amorphous InGaZnO4, O atom (bonded to 2 In and 1 Zn at 1.93 to 2.12 Å), pristine, quenched model 2 by r²SCAN (remark: such values missed their lab check; a learned potential made the glass) -> NQCC C_Q for ¹⁷O 5.15 MHz, electric-field-gradient (EFG) asymmetry η 0.26